DFT results

Crystal & System & Method & Remark & Overall free-energy barrier ΔG‡ (25 °C, largest climb from the reactants or any earlier minimum) [kJ/mol] & log10 of the Eyring rate constant per bond (s⁻¹) at 25 °C and 1 M preassociated etchant \\
\hline
the aqueous cleavage of the Si-B bond of SiH2(OH)-BH3⁻ (a cluster model of boron-doped silicon) by HF2⁻ with NH4⁺ & 3 further explicit waters, etchant at 1 mol/L, its parts already together, direct path with no adduct & ωB97M-V/C-PCM//B3LYP-D4 & this method missed its lab check & 93.5 & -3.6 \\